Relaxed structures from a DFT study of interstitial H in MgZnO2 (Pmc21)

They can include metastable forms and reference structures, such as a clean host or a free molecule. Learned potentials proposed many of the starting structures, and made any amorphous part.

A periodic cell (HMg16O32Zn16, charge +1), relaxed in r2SCAN with forces of up to 0.34 eV/Å left:
65
Lattice="-6.5291 5.614 5.1527 -6.5291 5.614 -5.1527 -6.5291 -5.614 5.1527" pbc="T T T"
Mg -6.525 4.653 -2.585
O -8.162 3.771 -1.994
O -4.888 3.772 -1.988
O -9.814 6.525 -1.947
Mg -9.772 0.961 -0.058
Mg -6.52 0.987 -0.003
Mg -3.249 0.974 -0.003
Zn -11.408 3.768 -0.019
Zn -8.159 3.762 -0.012
Zn -4.897 3.755 -0.002
Mg -13.037 6.578 0.01
Mg -9.796 6.579 0.022
Zn -11.418 9.367 -0.009
O -8.168 1.875 0.599
O -4.882 1.877 0.592
O -13.039 4.699 0.617
O -9.79 4.699 0.607
O -6.527 4.698 0.611
O -11.419 7.496 0.601
O -13.043 10.326 0.599
O -11.391 1.856 0.672
H -10.139 1.241 2.362
Mg -9.757 -1.068 2.546
Zn -7.953 1.96 2.547
Zn -11.938 2.155 2.514
Zn -14.705 7.527 2.542
Mg -6.51 -0.955 2.571
Mg -3.262 -0.944 2.575
Zn -14.785 1.88 2.578
Zn -4.871 1.886 2.576
Mg -9.783 4.684 2.572
Mg -6.51 4.684 2.579
Mg -13.1 4.774 2.581
Zn -11.417 7.497 2.584
O -9.668 0.875 3.122
O -14.682 3.767 3.145
O -16.322 6.547 3.141
O -8.122 -1.871 3.177
O -4.885 -1.874 3.159
O -13.139 0.903 3.209
O -6.48 0.908 3.196
O -11.459 3.847 3.171
O -8.151 3.78 3.168
O -4.882 3.766 3.155
O -13.077 6.609 3.185
O -9.784 6.551 3.182
Mg -6.512 -4.659 5.129
Mg -9.798 0.982 5.149
Zn -14.684 3.757 5.141
Zn -8.145 -1.859 5.16
Mg -13.08 0.954 5.182
Zn -11.428 3.792 5.178
Zn -8.149 3.769 5.163
O -9.784 -0.891 5.716
O -14.696 1.885 5.749
O -11.432 1.886 5.681
O -8.16 1.871 5.702
O -16.315 4.721 5.748
O -8.132 -3.744 5.752
O -13.065 4.727 5.751
O -9.786 4.714 5.754
Mg -9.791 -0.94 7.695
Zn -14.676 1.867 7.733
Zn -11.415 1.881 7.677
O -13.028 0.939 8.321

A periodic cell (HMg16O32Zn16, charge -1), relaxed in r2SCAN with forces of up to 0.13 eV/Å left:
65
Lattice="-6.5291 5.614 5.1527 -6.5291 5.614 -5.1527 -6.5291 -5.614 5.1527" pbc="T T T"
Mg -9.8 4.627 -2.569
Mg -6.523 4.627 -2.569
O -8.162 3.728 -1.974
O -9.81 6.496 -1.982
O -4.904 3.751 -1.93
Mg -13.031 0.945 -0.007
Mg -9.699 0.882 -0.027
Mg -6.625 0.881 -0.027
Mg -3.291 0.946 -0.006
Zn -4.932 3.724 0.049
Zn -8.163 3.775 0.019
Mg -9.773 6.618 -0.014
Zn -11.443 9.355 0.003
Zn -11.394 3.726 0.05
Mg -13.053 6.561 0.062
O -11.374 1.829 0.584
O -4.95 1.827 0.583
O -13.044 4.678 0.624
O -9.784 4.748 0.617
O -6.54 4.746 0.617
O -11.415 7.477 0.574
O -13.074 10.305 0.613
O -8.162 1.947 0.671
Zn -14.69 1.776 2.535
Zn -11.411 1.853 2.573
Zn -8.163 1.871 2.631
Zn -4.912 1.853 2.572
Mg -16.299 4.652 2.606
Mg -13.084 4.651 2.607
Mg -9.79 4.675 2.584
Mg -6.533 4.675 2.584
Zn -14.692 7.423 2.637
Zn -11.374 7.515 2.56
Mg -9.807 -0.946 2.659
Mg -6.515 -0.945 2.66
O -14.692 3.62 3.035
O -16.412 6.562 3.114
O -12.971 6.562 3.114
O -4.889 -1.863 3.223
O -8.161 -1.841 3.224
O -13.041 0.882 3.171
O -9.793 0.93 3.248
O -6.531 0.931 3.246
O -11.421 3.75 3.158
O -4.902 3.749 3.159
O -8.162 3.771 3.187
O -9.766 6.547 3.176
H -14.691 5.537 4.413
Mg -13.08 1.002 5.138
Zn -14.691 3.933 5.097
Zn -8.162 -1.891 5.219
Mg -9.8 0.945 5.215
Zn -11.41 3.741 5.156
Zn -8.162 3.736 5.17
O -8.161 -3.801 5.702
O -11.437 1.862 5.726
O -14.69 1.976 5.708
O -9.81 -0.938 5.776
O -8.162 1.857 5.78
O -9.779 4.691 5.766
O -16.445 4.669 5.881
O -12.936 4.669 5.882
Zn -14.691 1.924 7.704
Zn -11.478 1.902 7.712
O -13.085 0.932 8.327

A periodic cell (HMg16O32Zn16, atomic moments summing to 0.7 μB), relaxed in r2SCAN with forces of up to 0.11 eV/Å left:
65
Lattice="-6.5291 5.614 5.1527 -6.5291 5.614 -5.1527 -6.5291 -5.614 5.1527" pbc="T T T"
Mg -9.791 4.653 -2.566
Mg -6.525 4.654 -2.567
O -4.894 3.75 -1.995
O -8.158 3.751 -1.982
O -9.794 6.529 -1.982
Mg -13.046 0.953 0.037
Mg -9.793 0.964 -0.005
Mg -6.524 0.965 -0.004
Mg -3.27 0.955 0.037
Zn -11.441 3.735 -0.007
Zn -4.875 3.736 -0.008
Zn -8.159 3.752 0.01
Mg -9.794 6.577 -0.013
Zn -11.429 9.363 -0.005
O -11.415 1.864 0.602
O -8.158 1.864 0.586
O -4.902 1.865 0.601
O -13.066 4.692 0.592
O -9.814 4.695 0.586
O -6.503 4.695 0.585
O -11.425 7.474 0.582
O -13.058 10.306 0.616
H -8.158 5.798 1.696
Mg -9.784 -0.98 2.571
Mg -6.532 -0.981 2.57
Zn -14.687 1.873 2.587
Zn -11.406 1.864 2.588
Zn -8.158 1.85 2.577
Zn -4.91 1.865 2.587
Mg -13.049 4.655 2.564
Mg -9.778 4.667 2.578
Mg -6.539 4.667 2.578
Zn -14.687 7.48 2.576
Zn -11.441 7.482 2.572
O -8.158 -1.934 3.132
O -14.687 3.763 3.146
O -4.894 -1.864 3.159
O -13.051 0.915 3.171
O -9.783 0.89 3.181
O -6.532 0.889 3.18
O -8.158 3.724 3.179
O -11.415 3.754 3.158
O -4.902 3.754 3.158
O -16.312 6.523 3.177
O -13.062 6.523 3.178
O -9.842 6.538 3.228
Zn -8.159 -1.888 5.131
Mg -13.052 0.963 5.14
Mg -6.529 0.951 5.15
Zn -11.416 3.75 5.148
Zn -14.687 3.806 5.128
Mg -9.788 0.952 5.151
Zn -8.159 3.74 5.164
O -8.158 -3.76 5.749
O -9.78 -0.921 5.745
O -14.687 1.921 5.669
O -11.421 1.861 5.735
O -8.158 1.854 5.742
O -16.328 4.71 5.753
O -13.046 4.71 5.753
O -9.787 4.692 5.77
Mg -9.797 -0.959 7.718
Zn -14.687 1.785 7.705
Zn -11.405 1.868 7.725
O -13.004 0.924 8.38

A periodic cell (HMg16O32Zn16, charge +1), relaxed in r2SCAN with forces of up to 0.20 eV/Å left:
65
Lattice="-6.5291 5.614 5.1527 -6.5291 5.614 -5.1527 -6.5291 -5.614 5.1527" pbc="T T T"
Mg -6.58 4.678 -2.572
O -8.201 3.753 -1.996
O -4.96 3.76 -1.98
O -9.814 6.548 -1.986
Zn -11.67 9.321 -0.074
Mg -9.813 0.95 -0.022
Mg -6.536 0.983 -0.024
Mg -3.286 0.977 -0.037
Zn -11.423 3.742 -0.025
Zn -8.206 3.725 -0.015
Zn -4.946 3.743 0.005
Mg -9.825 6.576 -0.023
O -13.065 4.706 0.534
O -11.439 1.848 0.569
O -8.192 1.836 0.573
O -4.909 1.873 0.573
O -9.813 4.711 0.589
O -6.579 4.683 0.593
O -11.45 7.501 0.567
O -13.135 10.357 0.608
Zn -14.721 1.834 2.514
Mg -13.048 4.703 2.479
Mg -6.541 -0.938 2.588
Mg -3.291 -0.941 2.566
Zn -11.468 1.893 2.558
Zn -8.184 1.882 2.563
Zn -4.918 1.865 2.553
Mg -9.816 4.672 2.557
Mg -6.569 4.668 2.551
Zn -14.714 7.491 2.57
Zn -11.459 7.505 2.563
Mg -9.854 -0.921 2.733
O -4.912 -1.865 3.148
O -8.191 -1.84 3.132
O -14.68 3.762 3.082
O -4.921 3.768 3.14
O -9.82 6.553 3.139
O -13.092 0.942 3.191
O -6.552 0.941 3.162
O -9.831 0.963 3.178
O -11.463 3.776 3.153
O -8.19 3.761 3.152
O -16.341 6.506 3.172
O -13.08 6.537 3.158
Zn -14.201 3.59 4.91
Mg -6.559 -4.631 5.115
Zn -8.176 -1.853 5.13
Mg -6.557 0.967 5.125
Zn -11.351 3.753 5.136
Zn -8.208 3.751 5.134
Mg -13.078 0.92 5.161
Mg -9.821 0.991 5.151
O -8.185 -3.729 5.699
O -9.824 -0.901 5.7
O -14.725 1.93 5.703
O -11.468 1.88 5.728
O -8.182 1.875 5.733
O -9.794 4.734 5.75
H -16.041 3.785 5.786
O -16.469 4.652 5.846
O -12.995 4.735 5.764
Mg -9.815 -0.958 7.676
Zn -14.716 1.891 7.728
Zn -11.436 1.871 7.723
O -13.087 0.93 8.294

A periodic cell (HMg16O32Zn16, charge +1), relaxed in r2SCAN with forces of up to 0.24 eV/Å left:
65
Lattice="-6.5291 5.614 5.1527 -6.5291 5.614 -5.1527 -6.5291 -5.614 5.1527" pbc="T T T"
Mg -6.551 4.601 -2.57
O -8.197 3.722 -1.986
O -4.909 3.721 -1.981
O -9.847 6.514 -1.991
Mg -9.796 0.928 0.024
Mg -6.551 0.936 -0.002
Mg -3.307 0.924 0.019
Zn -11.448 3.717 0.012
Zn -8.17 3.738 0.006
Zn -4.926 3.729 0.01
Mg -9.838 6.539 -0.035
Zn -11.435 9.331 0.001
Mg -13.088 0.905 0.188
O -11.437 1.836 0.581
O -8.17 1.858 0.588
O -4.929 1.852 0.59
O -13.083 4.667 0.58
O -9.82 4.676 0.583
O -6.548 4.719 0.622
O -11.446 7.452 0.59
O -13.083 10.251 0.608
Mg -9.812 -0.975 2.575
Mg -6.556 -0.962 2.561
Mg -3.296 -0.968 2.588
Zn -14.737 1.835 2.587
Zn -11.425 1.848 2.575
Zn -8.154 1.876 2.571
Zn -4.939 1.883 2.571
Mg -13.08 4.623 2.555
Mg -9.824 4.62 2.556
Mg -6.545 4.678 2.581
Zn -14.661 7.46 2.57
Zn -11.487 7.458 2.574
O -4.947 -1.946 3.148
O -13.076 0.882 3.123
O -9.788 0.9 3.141
O -11.448 3.721 3.146
O -8.168 -1.92 3.155
O -6.545 0.898 3.179
O -14.703 3.712 3.155
O -8.168 3.772 3.162
O -4.927 3.774 3.163
O -16.28 6.472 3.201
O -13.078 6.485 3.181
O -9.866 6.477 3.196
H -6.448 -3.621 3.349
Mg -13.08 0.944 5.096
Mg -9.785 0.913 5.093
Mg -6.549 0.934 5.147
Zn -14.706 3.746 5.132
Zn -11.448 3.749 5.119
Zn -8.191 -1.9 5.163
Zn -8.199 3.714 5.155
O -8.205 -3.778 5.748
O -9.814 -0.936 5.744
O -14.719 1.832 5.701
O -11.429 1.83 5.677
O -8.188 1.832 5.739
O -13.074 4.672 5.75
O -16.337 4.663 5.761
O -9.825 4.661 5.771
Zn -14.976 1.901 7.614
Zn -11.107 1.913 7.563
Mg -9.796 -1 7.715
O -13.1 1.031 8.421

A periodic cell (HMg16O32Zn16, charge -1), relaxed in r2SCAN with forces of up to 0.10 eV/Å left:
65
Lattice="-6.5291 5.614 5.1527 -6.5291 5.614 -5.1527 -6.5291 -5.614 5.1527" pbc="T T T"
Mg -9.792 4.688 -2.551
Mg -6.497 4.687 -2.553
O -4.896 3.7 -1.993
O -8.148 3.791 -1.992
O -9.79 6.577 -2.004
Mg -6.472 0.917 -0.04
Mg -3.263 0.922 -0.033
Mg -9.79 1.002 0.03
Zn -11.405 3.731 0.012
Zn -8.179 3.735 0.01
Zn -4.887 3.738 -0.004
Mg -9.791 6.62 -0.04
Zn -11.437 9.382 0
O -11.516 1.829 0.465
O -8.066 1.833 0.464
O -9.792 4.77 0.524
O -4.871 1.85 0.567
O -13.064 4.708 0.571
O -6.519 4.709 0.571
O -11.435 7.49 0.555
O -13.052 10.308 0.637
H -9.789 2.705 1.864
Zn -11.273 1.926 2.521
Zn -8.308 1.927 2.52
Mg -9.792 4.532 2.527
Mg -13.078 4.666 2.545
Mg -6.505 4.666 2.545
Zn -11.403 7.441 2.545
Mg -9.791 -1.011 2.58
Mg -6.557 -0.927 2.6
Zn -14.65 1.872 2.557
Zn -4.93 1.871 2.557
Mg -16.321 4.663 2.615
Zn -14.676 7.505 2.628
O -13.041 6.525 3.145
O -9.791 6.462 3.143
O -8.158 -1.913 3.161
O -4.906 -1.824 3.162
O -12.988 0.968 3.151
O -6.593 0.968 3.151
O -14.691 3.754 3.165
O -11.502 3.816 3.241
O -8.082 3.817 3.241
O -4.892 3.753 3.165
O -16.319 6.542 3.193
O -9.79 0.759 3.309
Mg -6.583 -4.697 5.113
Zn -8.168 -1.875 5.15
Mg -13.029 0.98 5.126
Mg -6.554 0.979 5.126
Mg -9.791 0.925 5.226
Zn -11.425 3.741 5.189
Zn -8.159 3.741 5.189
Zn -14.676 3.77 5.153
O -8.184 -3.764 5.72
O -14.677 1.878 5.708
O -9.792 -0.955 5.81
O -11.417 1.862 5.789
O -8.166 1.862 5.789
O -16.322 4.71 5.755
O -13.06 4.694 5.79
O -9.792 4.695 5.789
Zn -14.707 1.828 7.699
Zn -11.433 1.89 7.78
O -13.069 0.911 8.298

A periodic cell (HMg16O32Zn16, charge +1), relaxed in r2SCAN with forces of up to 0.34 eV/Å left:
65
Lattice="-6.5291 5.614 5.1527 -6.5291 5.614 -5.1527 -6.5291 -5.614 5.1527" pbc="T T T"
Mg -6.522 4.632 -2.574
Mg -9.708 4.712 -2.467
O -8.131 3.728 -1.956
O -4.897 3.742 -1.975
O -9.786 6.572 -1.933
Zn -11.424 3.743 -0.061
Mg -9.765 0.933 -0.024
Mg -6.527 0.961 0.007
Mg -3.264 0.96 0.008
Zn -8.13 3.731 0.022
Zn -4.897 3.746 0.009
Mg -13.055 6.6 0.027
Mg -9.796 6.601 0.027
Zn -11.425 9.359 0.005
O -11.424 1.853 0.484
O -8.163 1.855 0.599
O -4.896 1.859 0.595
O -13.042 4.691 0.556
O -9.806 4.691 0.553
O -6.523 4.705 0.615
O -11.426 7.486 0.62
O -13.058 10.307 0.61
Zn -11.421 1.667 2.421
Mg -13.099 4.672 2.526
Mg -9.746 4.675 2.522
Mg -9.799 -0.984 2.581
Zn -14.686 1.868 2.581
Zn -8.164 1.868 2.581
Zn -4.896 1.869 2.58
Mg -16.322 4.635 2.582
Mg -6.528 4.636 2.582
Zn -14.683 7.478 2.579
Zn -11.424 7.479 2.602
Mg -6.612 -0.901 2.687
O -4.896 -1.854 3.034
O -11.422 3.669 3.005
O -8.189 -1.886 3.196
O -13.049 0.904 3.17
O -9.798 0.902 3.172
O -6.534 0.958 3.219
O -14.673 3.749 3.172
O -8.176 3.749 3.172
O -4.896 3.748 3.175
O -16.304 6.511 3.168
O -13.054 6.505 3.184
O -9.795 6.505 3.186
H -11.411 3.363 3.919
Mg -6.556 -4.68 5.132
Mg -13.057 0.957 5.149
Zn -8.189 -1.88 5.175
Mg -9.792 0.957 5.152
Zn -14.694 3.744 5.161
Zn -8.158 3.745 5.16
O -14.678 1.867 5.749
O -11.425 1.899 5.724
O -8.159 -3.756 5.752
O -9.798 -0.91 5.768
O -8.171 1.869 5.75
O -16.321 4.694 5.765
O -13.103 4.728 5.842
O -9.751 4.725 5.841
Zn -11.427 3.812 5.928
Zn -14.696 1.864 7.732
Zn -11.425 1.771 7.784
O -13.073 0.899 8.323

A periodic cell (HMg16O32Zn16, charge +1), relaxed in r2SCAN with forces of up to 0.29 eV/Å left:
65
Lattice="-6.5291 5.614 5.1527 -6.5291 5.614 -5.1527 -6.5291 -5.614 5.1527" pbc="T T T"
Mg -6.564 4.634 -2.61
O -9.837 6.507 -2.062
O -8.182 3.716 -2.014
O -4.931 3.718 -2.012
Zn -11.461 9.495 -0.157
Mg -9.779 6.515 -0.096
Mg -9.837 0.946 -0.031
Zn -11.461 3.713 -0.01
Zn -8.205 3.716 -0.032
Zn -4.931 3.828 0.037
Mg -6.643 0.871 0.072
Mg -3.213 0.867 0.078
O -4.928 1.829 0.42
O -11.475 7.496 0.36
O -11.459 1.836 0.57
O -8.225 1.85 0.577
O -13.09 4.687 0.572
O -9.833 4.689 0.574
O -6.588 4.684 0.573
O -13.088 10.288 0.565
H -11.538 7.673 1.305
Mg -9.825 -0.984 2.541
Zn -4.931 1.837 2.477
Mg -13.086 4.631 2.548
Mg -9.828 4.629 2.55
Mg -6.588 4.644 2.535
Zn -14.723 7.453 2.549
Mg -6.561 -1.026 2.556
Mg -3.301 -1.019 2.565
Zn -11.458 1.838 2.554
Zn -14.69 1.857 2.565
Zn -8.233 1.853 2.555
O -4.929 3.722 3.045
O -8.207 -1.901 3.141
O -6.556 0.886 3.07
O -14.72 3.732 3.142
O -11.457 3.725 3.135
O -8.197 3.725 3.143
O -4.93 -1.905 3.159
O -13.086 0.883 3.165
O -9.833 0.879 3.164
O -16.352 6.505 3.153
O -13.117 6.485 3.221
O -9.792 6.479 3.231
Zn -11.452 7.425 3.329
Mg -6.626 0.889 5.031
Mg -6.554 -4.668 5.125
Zn -8.191 -1.901 5.125
Mg -13.095 0.945 5.132
Mg -9.828 0.947 5.131
Zn -14.731 3.71 5.123
Zn -11.461 3.707 5.12
Zn -8.193 3.708 5.124
O -8.164 -3.764 5.74
O -9.805 -0.928 5.724
O -14.745 1.831 5.716
O -11.461 1.831 5.719
O -8.175 1.827 5.713
O -13.098 4.622 5.75
O -16.364 4.675 5.715
O -9.823 4.62 5.758
Mg -9.801 -0.967 7.685
Zn -14.72 1.836 7.704
Zn -11.459 1.834 7.701
O -13.092 0.888 8.309

A periodic cell (HMg40O80Zn40, charge +1), relaxed in r2SCAN:
161
Lattice="13.0582 0 0 6.5291 5.614 -10.3053 6.5291 11.228 5.1527" pbc="T T T"
H 9.433 6.839 -7.919
Zn 11.633 7.557 -7.761
Zn 7.626 7.762 -7.791
Mg 9.819 4.513 -7.75
Mg 6.519 4.629 -7.732
Mg 13.073 4.635 -7.735
Mg 16.322 4.642 -7.73
Zn 14.704 7.495 -7.735
Zn 17.845 7.496 -7.73
Mg 9.793 10.292 -7.725
Mg 13.065 10.303 -7.73
Mg 16.312 10.288 -7.731
Mg 19.531 10.388 -7.719
O 9.918 6.461 -7.165
O 6.431 6.5 -7.092
O 13.102 6.502 -7.105
O 16.293 6.511 -7.107
O 11.425 9.377 -7.143
O 14.684 9.37 -7.143
O 17.957 9.373 -7.146
O 21.172 9.45 -7.13
O 13.058 12.16 -7.122
O 16.317 12.153 -7.125
O 19.569 12.217 -7.107
O 22.849 12.154 -7.123
Zn 4.882 3.737 -5.153
Zn 14.693 3.74 -5.162
Mg 16.319 12.193 -5.152
Zn 14.685 14.973 -5.166
Zn 17.955 14.981 -5.167
Zn 21.221 14.977 -5.154
Zn 24.479 14.973 -5.154
Zn 8.149 3.734 -5.145
Zn 11.44 3.733 -5.137
Mg 6.495 6.553 -5.111
Mg 9.779 6.58 -5.133
Mg 13.068 6.556 -5.131
Mg 16.308 6.561 -5.133
Zn 8.141 9.391 -5.112
Zn 11.429 9.364 -5.138
Zn 14.686 9.358 -5.146
Zn 17.939 9.362 -5.141
Mg 13.059 12.193 -5.149
Mg 19.58 12.213 -5.136
Mg 22.853 12.195 -5.149
O 9.793 4.705 -4.583
O 8.143 7.483 -4.608
O 11.419 7.468 -4.595
O 14.685 7.479 -4.556
O 17.935 7.482 -4.559
O 9.79 10.311 -4.561
O 13.056 10.315 -4.553
O 16.314 10.318 -4.552
O 19.565 10.329 -4.553
O 11.427 13.094 -4.562
O 14.691 13.1 -4.56
O 17.942 13.108 -4.557
O 21.222 13.097 -4.56
O 19.584 15.928 -4.551
O 6.52 4.683 -4.545
O 13.066 4.686 -4.539
O 16.316 4.69 -4.538
O 13.06 15.926 -4.545
O 16.317 15.938 -4.542
O 22.854 15.932 -4.548
Zn 4.907 1.866 -2.594
Zn 8.169 1.868 -2.576
Zn 11.432 1.865 -2.577
Zn 14.69 1.864 -2.607
Mg 6.527 4.645 -2.573
Mg 13.061 4.647 -2.572
Mg 16.321 4.649 -2.569
Mg 9.794 4.651 -2.597
Zn 8.153 7.476 -2.59
Zn 11.427 7.475 -2.588
Zn 14.687 7.487 -2.568
Zn 17.939 7.484 -2.567
Mg 9.797 10.263 -2.581
Mg 13.06 10.266 -2.578
Mg 16.319 10.269 -2.576
Mg 19.581 10.262 -2.576
Zn 11.43 13.085 -2.571
Zn 14.685 13.072 -2.571
Zn 17.969 13.063 -2.571
Zn 21.229 13.083 -2.571
O 4.894 3.741 -1.982
O 11.424 3.749 -1.99
O 14.689 3.732 -1.972
O 8.167 3.752 -1.992
O 6.524 6.525 -1.993
O 9.788 6.525 -2.002
O 13.053 6.522 -1.982
O 16.314 6.52 -1.968
O 8.161 9.353 -2.014
O 11.428 9.352 -2.005
O 14.69 9.364 -1.985
O 17.949 9.363 -1.988
O 9.8 12.13 -1.983
O 13.059 12.134 -1.971
O 16.324 12.141 -1.97
O 19.597 12.129 -1.977
O 17.987 14.947 -1.975
O 11.421 14.969 -1.987
O 14.684 14.97 -1.985
O 21.226 14.966 -1.992
Mg 3.277 0.946 -0.046
Mg 6.538 0.949 -0.018
Mg 13.062 0.934 -0.021
Mg 9.8 0.956 -0.005
Zn 8.165 3.748 -0.002
Zn 4.9 3.752 -0.002
Zn 11.424 3.75 -0.004
Zn 14.699 3.76 -0.003
Mg 6.528 6.572 -0.015
Mg 9.793 6.57 -0.022
Mg 13.06 6.575 -0.012
Mg 16.322 6.57 0.004
Zn 8.166 9.356 -0.017
Zn 11.434 9.358 -0.012
Zn 14.698 9.357 0.006
Zn 17.958 9.356 0.005
Mg 9.798 12.178 -0.015
Mg 13.061 12.178 -0.001
Mg 16.327 12.179 0.003
Mg 19.592 12.175 -0.009
O 4.893 1.853 0.596
O 8.164 1.861 0.586
O 11.447 1.861 0.596
O 3.264 4.688 0.613
O 6.529 4.697 0.602
O 9.797 4.698 0.601
O 13.064 4.693 0.618
O 8.162 7.472 0.573
O 11.425 7.471 0.575
O 14.689 7.471 0.592
O 17.956 7.47 0.586
O 9.796 10.306 0.583
O 13.061 10.306 0.597
O 16.328 10.309 0.605
O 19.595 10.305 0.594
O 11.426 13.082 0.58
O 14.694 13.085 0.588
O 17.962 13.081 0.59
O 21.224 13.084 0.572
O 1.653 1.843 0.677
Zn 4.895 7.492 2.577
Zn 8.157 7.49 2.564
Zn 11.399 7.513 2.564
Zn 14.695 7.506 2.582
Mg 6.532 10.266 2.563
Mg 9.788 10.274 2.55
Mg 13.059 10.274 2.567
Mg 16.328 10.277 2.575
O 8.165 9.371 3.157
O 11.417 9.388 3.157
O 14.693 9.384 3.166
O 17.958 9.373 3.164
O 9.79 12.149 3.161
O 13.061 12.146 3.172
O 16.331 12.149 3.181
O 19.6 12.142 3.177

A periodic cell (HMg40O80Zn40, charge +1), relaxed in r2SCAN:
161
Lattice="13.0582 0 0 6.5291 5.614 -10.3053 6.5291 11.228 5.1527" pbc="T T T"
Mg 6.536 4.664 -7.739
Mg 9.784 4.662 -7.742
Mg 13.042 4.666 -7.726
Mg 16.338 4.667 -7.727
Zn 8.16 7.49 -7.735
Zn 11.421 7.483 -7.74
Zn 14.691 7.488 -7.742
Zn 17.962 7.488 -7.741
Mg 9.793 10.264 -7.729
Mg 13.054 10.271 -7.739
Mg 16.326 10.273 -7.738
Mg 19.59 10.269 -7.731
O 11.422 9.366 -7.152
O 14.691 9.372 -7.166
O 17.96 9.371 -7.152
O 6.531 6.534 -7.134
O 9.789 6.533 -7.136
O 13.057 6.536 -7.147
O 16.326 6.537 -7.148
O 21.219 9.376 -7.134
O 13.059 12.144 -7.132
O 16.323 12.147 -7.135
O 19.563 12.13 -7.054
O 22.89 12.121 -7.045
Zn 8.161 3.748 -5.156
Zn 11.417 3.75 -5.16
Zn 14.692 3.729 -5.194
Zn 4.903 3.751 -5.158
Mg 6.529 6.562 -5.163
Mg 9.79 6.56 -5.164
Mg 13.06 6.566 -5.178
Mg 16.321 6.569 -5.18
Zn 11.435 9.331 -5.167
Zn 17.946 9.335 -5.166
Zn 14.692 9.369 -5.182
Mg 13.076 12.187 -5.163
Mg 16.308 12.19 -5.165
Zn 14.686 14.979 -5.162
Zn 17.935 14.981 -5.16
Zn 24.5 14.977 -5.153
Zn 8.16 9.339 -5.145
Zn 21.217 15.077 -5.071
Mg 9.885 12.114 -5.042
Mg 19.502 12.12 -5.05
O 21.223 13.074 -4.692
O 13.068 4.688 -4.592
O 16.312 4.692 -4.587
O 8.16 7.459 -4.567
O 11.428 7.457 -4.579
O 14.69 7.482 -4.607
O 17.951 7.461 -4.576
O 13.053 10.312 -4.577
O 16.329 10.316 -4.577
O 14.691 13.097 -4.564
O 13.061 15.936 -4.559
O 16.315 15.935 -4.562
O 19.564 15.942 -4.55
O 22.872 15.941 -4.55
O 6.529 4.694 -4.55
O 9.792 4.693 -4.55
O 9.803 10.256 -4.516
O 19.579 10.262 -4.519
O 11.462 13.102 -4.544
O 17.923 13.105 -4.549
Zn 4.894 1.873 -2.586
Zn 8.164 1.876 -2.576
Zn 11.437 1.871 -2.586
Zn 14.695 1.864 -2.601
Mg 13.063 4.638 -2.622
Mg 16.315 4.646 -2.615
Mg 6.526 4.656 -2.577
Mg 9.794 4.656 -2.577
Zn 8.156 7.467 -2.582
Zn 11.416 7.475 -2.599
Zn 14.687 7.478 -2.636
Zn 17.956 7.475 -2.595
Mg 9.793 10.234 -2.55
Mg 19.587 10.238 -2.552
Mg 13.043 10.277 -2.615
Mg 16.337 10.277 -2.615
Zn 11.454 13.106 -2.554
Zn 14.695 13.096 -2.572
Zn 17.931 13.106 -2.557
Zn 21.221 13.089 -2.613
O 14.69 9.371 -2.06
O 21.22 14.964 -2.051
O 14.69 3.747 -2.006
O 4.886 3.756 -1.999
O 8.16 3.755 -1.991
O 11.433 3.754 -2
O 6.519 6.529 -1.971
O 9.796 6.53 -1.972
O 13.063 6.518 -2.022
O 16.309 6.524 -2.007
O 8.16 9.344 -1.973
O 11.441 9.351 -1.984
O 17.941 9.353 -1.984
O 9.79 12.14 -2.023
O 13.067 12.131 -1.966
O 16.319 12.13 -1.966
O 19.593 12.142 -2.023
O 11.434 14.986 -1.994
O 14.69 14.977 -1.993
O 17.944 14.985 -1.996
Mg 12.991 6.527 -0.08
Mg 16.374 6.538 -0.06
Zn 14.695 9.528 -0.127
Mg 3.259 0.965 -0.012
Mg 6.519 0.979 -0.01
Mg 9.803 0.978 -0.01
Mg 13.064 0.965 -0.012
Zn 11.429 3.749 -0.008
Zn 14.691 3.745 -0.017
Zn 4.893 3.751 -0.009
Zn 8.163 3.752 -0.003
Mg 6.529 6.571 -0.001
Mg 9.787 6.572 -0.001
Zn 8.163 9.35 0.013
Zn 11.43 9.356 0.001
Zn 17.959 9.355 0.001
Mg 9.796 12.182 -0.029
Mg 13.056 12.194 0.003
Mg 16.329 12.195 0.004
Mg 19.589 12.183 -0.029
O 14.677 7.518 0.404
O 1.632 1.875 0.582
O 4.888 1.874 0.576
O 8.162 1.864 0.572
O 11.435 1.873 0.576
O 3.254 4.713 0.607
O 6.524 4.7 0.595
O 9.8 4.701 0.595
O 13.067 4.711 0.605
O 8.158 7.471 0.59
O 11.436 7.47 0.592
O 17.941 7.472 0.598
O 9.802 10.311 0.586
O 13.067 10.308 0.606
O 16.32 10.309 0.605
O 19.583 10.312 0.587
O 11.42 13.091 0.571
O 14.692 13.088 0.586
O 17.965 13.09 0.572
O 21.222 13.082 0.556
H 14.622 7.702 1.354
Zn 4.911 7.486 2.586
Zn 8.159 7.486 2.575
Zn 11.415 7.486 2.58
Mg 6.529 10.277 2.565
Mg 9.793 10.277 2.564
Mg 13.054 10.277 2.577
Mg 16.327 10.275 2.576
O 8.16 9.369 3.151
O 11.429 9.365 3.155
O 14.69 9.361 3.182
O 17.951 9.365 3.16
O 9.794 12.145 3.168
O 13.058 12.144 3.169
O 16.327 12.143 3.169
O 19.594 12.145 3.168
Zn 14.703 7.454 3.363
